hexagonal Mo2Ga2C (P63/mmc, no. 194)
functional: r2SCAN
electron–phonon coupling constant times mean square phonon energy (r2SCAN, including any spin–orbit correction): 403 meV²
α²F-weighted log-average phonon energy from r2SCAN, including any correction for SOC: 23.3 meV

fcc Ir (Fm-3m)
functional: Eliashberg theory (on r2SCAN's linear response, with PBEsol's spin-orbit correction)
electron–phonon coupling constant times mean square phonon energy (r2SCAN, including any spin–orbit correction): 147 meV²
electron-phonon-coupling-weighted log-average phonon energy: 17.9 meV

rhombohedral NbB2 (R-3m, no. 166)
functional: r2SCAN
electron–phonon coupling constant times mean square phonon energy (r2SCAN, including any spin–orbit correction): 329 meV²
α²F-weighted log-average phonon energy from r2SCAN, including any correction for SOC: 34.6 meV

ScGeTe3 (P21/m)
functional: Eliashberg theory (on r2SCAN's linear response, with PBEsol's spin-orbit correction)
electron–phonon coupling constant times mean square phonon energy (r2SCAN, including any spin–orbit correction): 70 meV²
α²F-weighted log-average phonon energy from r2SCAN, including any correction for SOC: 8.0 meV